Simulation summary

Compound  Symmetry  Case  Method  CBM effective mass [m₀]
TaOI2  C2/m  2D form, 1 ML  HSE06+D3  0.63